Crystal, Case, Theory, Remark, Energy barrier measured from the isolated adsorbed reactants [eV]
the reaction Ru(dmbd)* + O* → Ru* + CH3C(CH2)C(CH3)CH2O* on Ru(10-15), "dmbd: 2,3-dimethylbutadiene", rev-vdW-DF2, "this method missed its lab check; the saddle is only one stage's, and another may be higher; DFT didn't follow the whole path", 2.30
MoOCl4* + Al* -> MoOCl3* + AlCl* on Mo (321), -, rev-vdW-DF2, "this method missed its lab check; the path may rise further; only an estimate, as no saddle converged; further bonds break past the saddle", 0.26
the reaction RhCl(CO)2* + BH2* → Rh(CO)2* + BH2Cl* on Rh(111), -, r²SCAN+rVV10//rev-vdW-DF2, the same calculation in rev-vdW-DF2 missed its lab check; the slab's lower magnetic state isn't used, 0.70
reaction Ir(EtCp)(CO)2* + O* → Ir(EtCp)(CO)* + CO2* on Ir(111), -, rev-vdW-DF2, "this method missed its lab check; only an estimate, as no saddle converged", 0.64